Calculated properties

formula, symmetry, system, theory, remark, defect formation energy [eV]
VTi₂O₅, C2/c, "neutral O interstitial, 32-atom cell, from the pure elements", MS0, doubtful: it includes the strain energy of another functional's geometry, -0.86
Zr₃HfCN₃, P4mm, "neutral Zr on the Hf site, 32-atom cell, from the pure elements", GGA-PBEsol, -, -0.07
Ti₂Al₂BaO₈, P-3, "neutral O monovacancy (3-fold site), 26-atom cell, from the pure elements", r2SCAN+D3(BJ), -, 6.49
Sn₂GaTi₆, P31m, "neutral interstitial H atom, 27-atom cell, from the pure elements", rev-vdW-DF2, doubtful: it includes the strain energy of another functional's geometry, -0.67
α-Y2Si2O7, P-1, "neutral O vacancy (site 2 of 14), 44-atom cell, from the pure elements", r2SCAN meta-GGA, -, 5.91
In₂AgSr, Cmcm, "neutral In on the Ag site, 32-atom cell, from the pure elements", r2SCAN meta-GGA, -, -0.05
FeK₂O₆I, Fm-3m, "neutral Fe on the I site, 40-atom cell, from the pure elements", r2SCAN meta-GGA, not the ground state; doubtful, -0.29
CuCo₄Ti₃, R-3m, "neutral Cu on the Ti site (8-fold site), 32-atom cell, from the pure elements", HSE06 hybrid DFT, doubtful: it includes the strain energy of another functional's geometry, 0.95
MoW₃SeTe₇, P3m1, "neutral Se on the W site (site 1 of 3), 36-atom cell, from the pure elements", r2SCAN+rVV10, -, 3.00
TiTaCo2Al4, Pmm2, "neutral Ta vacancy, 32-atom cell, from the pure elements", r2SCAN+rVV10, -, 1.42
SnCd₃Pb₄Se₈, Pm, "neutral Sn interstitial, 32-atom cell, from the pure elements", TPSS, doubtful: it includes the strain energy of another functional's geometry, 1.83
VYOSe₂, C2/m, "neutral Y monovacancy, 30-atom cell, from the pure elements", GGA-PBEsol, -, 5.13
Au₈Ni₄Ca, C2/m, "neutral Au interstitial, 26-atom cell, from the pure elements", r2SCAN meta-GGA, doubtful: a label or description may not fit the structure that was computed, 2.19
AgPd₃Ba₂Sb₄, P-4m2, "neutral Ag interstitial, 30-atom cell, from the pure elements", HSE06 hybrid DFT, doubtful: it includes the strain energy of another functional's geometry, 1.26
Na3TeH, Pm-3m, "neutral Te vacancy, 40-atom cell, from the pure elements", vdW-DF2, doubtful: it includes the strain energy of another functional's geometry, 4.62
AuRbS₂O₈, P-1, "neutral O monovacancy (site 2 of 4), 36-atom cell, from the pure elements", GGA-PBEsol, -, 1.52
Ag2Cu3Al2, R3m, "neutral Al vacancy (next to 6 Al and 6 Cu), 28-atom cell, from the pure elements", r2SCAN meta-GGA, -, 1.32
TaNi4P2, P42/mnm, "neutral Ni vacancy, 28-atom cell, from the pure elements", SOGGA, doubtful: it includes the strain energy of another functional's geometry, 1.25
Al₇As₃Sb₄, R3m, "neutral Sb on the As site (site 2 of 3), 42-atom cell, from the pure elements", HSE06 hybrid DFT, doubtful: it includes the strain energy of another functional's geometry, 0.58
NiMnCaP₂, I-4m2, "neutral Mn monovacancy, 25-atom cell, from the pure elements", OFR2, doubtful: it includes the strain energy of another functional's geometry, 0.42
face-centered cubic Zr, -, "neutral interstitial B atom, 27-atom cell, from the pure elements", DFT-LDA, doubtful: it includes the strain energy of another functional's geometry, -0.92
Bi₂Sn₄P, R-3m, "neutral Sn monovacancy (3-fold site), 28-atom cell, from the pure elements", PET-MAD-S 1.6 (machine-learned potential), -, 0.22
TiHf₅C₂N₄, P-3m1, "neutral N monovacancy (site 2 of 2), 36-atom cell, from the pure elements", HSE06 hybrid DFT, doubtful: it includes the strain energy of another functional's geometry, 3.26
Cu₃YO₄, Pm-3n, "neutral O monovacancy, 32-atom cell, from the pure elements", MACE-MPA-0 (machine-learned potential), -, 2.65